Ni7RhAs7Se8S (P1)
functional: r²SCAN
ρ_calc: 6.96 g/cm3
E_compound − E_competing phases: 23 meV per atom
E_coh: 3.74 eV atom⁻¹
electronic DOS g(E_F): 0.35 per eV per atom

C1 Hg2 V2 (P3̄m1)
functional: r²SCAN
ρ_calc: 11.44 g/cm3
E_compound − E_competing phases: 69 meV per atom
E_coh: 3.83 eV atom⁻¹
electronic DOS g(E_F): 0.43 per eV per atom

Ge1 Mg1 O6 Y2 (P2₁/c)
functional: r²SCAN
ρ_calc: 5.62 g/cm3
E_compound − E_competing phases: -8 meV per atom
E_coh: 6.22 eV atom⁻¹

Hf1 Sb1 Te4 (P2/m)
functional: r²SCAN+rVV10
ρ_calc: 6.96 g/cm3
E_compound − E_competing phases: 57 meV per atom
E_coh: 3.74 eV atom⁻¹
electronic DOS g(E_F): 0.48 per eV per atom

Al1 C6 Cs2 Mn1 N6 (Fm3̄m)
functional: r²SCAN+rVV10
ρ_calc: 3.31 g/cm3
E_compound − E_competing phases: 39 meV per atom
E_coh: 5.69 eV atom⁻¹

B47 C1 Cr1 Hf11 Mg12 (Cm)
functional: r²SCAN
ρ_calc: 6.72 g/cm3
E_compound − E_competing phases: 48 meV per atom
E_coh: 6.00 eV atom⁻¹
electronic DOS g(E_F): 0.14 per eV per atom

Ge2 Mo3 Si4 (Immm)
functional: r²SCAN
ρ_calc: 7.23 g/cm3
E_compound − E_competing phases: 39 meV per atom
E_coh: 5.14 eV atom⁻¹
electronic DOS g(E_F): 0.07 per eV per atom

Ca10NiCr9O38(O2) (C2)
functional: r²SCAN+U
ρ_calc: 3.18 g/cm3
E_compound − E_competing phases: 50 meV per atom

Ca12 H4 O20 Si3 (P4₂/n)
functional: GGA-PBEsol
ρ_calc: 3.15 g/cm3

Ge6 La4 Mg7 (C2/m)
functional: r²SCAN
ρ_calc: 4.76 g/cm3
E_coh: 3.66 eV atom⁻¹
electronic DOS g(E_F): 0.295 per eV per atom

Ag2 Cs2 Pd1 Te3 (P2₁/m)
functional: r²SCAN+rVV10
ρ_calc: 6.32 g/cm3
E_compound − E_competing phases: 68 meV per atom
E_coh: 3.11 eV atom⁻¹
electronic DOS g(E_F): 0.33 per eV per atom

Cu2Cd2Zn5GeS10 (Pmm2)
functional: r²SCAN+rVV10
ρ_calc: 4.45 g/cm3
E_compound − E_competing phases: 33 meV per atom
E_coh: 3.45 eV atom⁻¹

Al4 C4 Ca1 Mg1 (P3̄m1)
functional: r²SCAN
ρ_calc: 3.01 g/cm3
E_compound − E_competing phases: 5 meV per atom
E_coh: 5.13 eV atom⁻¹

Ca1 Hg1 Mo2 O8 (P2/c)
functional: r²SCAN+rVV10
ρ_calc: 6.07 g/cm3
E_compound − E_competing phases: 14 meV per atom
E_coh: 5.32 eV atom⁻¹

Ga2SbAsSe2 (Pbam)
functional: r²SCAN
ρ_calc: 5.00 g/cm3
E_coh: 3.18 eV atom⁻¹

arsenic dioxide (AsO₂) (P2₁)
functional: r²SCAN+rVV10
ρ_calc: 3.87 g/cm3
E_compound − E_competing phases: 50 meV per atom
E_coh: 4.15 eV atom⁻¹

Al1 B6 O18 Sr6 Y1 (R3̄)
functional: r²SCAN
ρ_calc: 4.25 g/cm3
E_compound − E_competing phases: -20 meV per atom
E_coh: 6.49 eV atom⁻¹

Fe1 Na1 Nd2 O6 (P2₁)
functional: r²SCAN+U
ρ_calc: 5.92 g/cm3
E_compound − E_competing phases: 121 meV per atom

NiTi11O24 (C2/m)
functional: r²SCAN
ρ_calc: 3.98 g/cm3
E_compound − E_competing phases: 34 meV per atom
E_coh: 6.54 eV atom⁻¹

Hg1 La4 N30 Y26 (P4/mmm)
functional: r²SCAN
ρ_calc: 5.91 g/cm3
E_compound − E_competing phases: 34 meV per atom
E_coh: 6.21 eV atom⁻¹
electronic DOS g(E_F): 0.06 per eV per atom

KAl11O17 (P63/mmc)
functional: r²SCAN
ρ_calc: 3.27 g/cm3
E_compound − E_competing phases: -11 meV per atom
E_coh: 6.31 eV atom⁻¹
lab value: density 3.3 g/cm³ (β-alumina)

In2 Te4 Y1 (R3̄m)
functional: r²SCAN+rVV10
ρ_calc: 5.49 g/cm3
E_compound − E_competing phases: 92 meV per atom
E_coh: 3.59 eV atom⁻¹
electronic DOS g(E_F): 0.48 per eV per atom

Mg8 N6 Zn1 (P6₃/mcm)
functional: r²SCAN
ρ_calc: 3.07 g/cm3
E_compound − E_competing phases: 51 meV per atom
E_coh: 3.71 eV atom⁻¹

CsLi2I3 (Cmcm)
functional: r²SCAN
ρ_calc: 3.94 g/cm3
E_compound − E_competing phases: 11 meV per atom
E_coh: 2.78 eV atom⁻¹